compound, space group, system, method, result
NiRhBe6, Fm-3m, -, r2SCAN, incompressibility 165 GPa
orthorhombic BaPd intermetallic, "Cmcm, no. 63", -, r2SCAN, formation energy per atom -0.58 eV atom⁻¹
tetragonal Li₃PbBi₃ZnCl₁₆, "P-4, no. 81", -, r²SCAN+rVV10, shear modulus 10.7 GPa; elastic modulus (E) 29.4 GPa
orthorhombic CuTa₂O₆ (copper tantalum oxide), "Pbcn, no. 60", -, r²SCAN+U, magnetic moment 0.00 μ_B/atom
triclinic HfB₂O₅, "P1, no. 1", temperature: 300, HSE06, BTE-predicted c-direction phonon thermal conductivity κph at 300 K in HSE06 20.82 W/mK
K2InGaSn4, Cc, -, r2SCAN, V/N 30.6 Å³ per atom
trigonal PbRe₂O₈ (lead rhenium oxide), "P-3, no. 147", -, r2SCAN, clamped-ion dielectric permittivity ε(∞) 3.27; lowest zone-centre optical mode frequency 22 cm⁻¹; frequency of the highest optical mode at the Γ point (LO–TO splitting included) 1010 cm⁻¹
CuGaGeSiAs2P2, P1, (10-2) surface, r2SCAN, specific surface energy 0.94 J m⁻²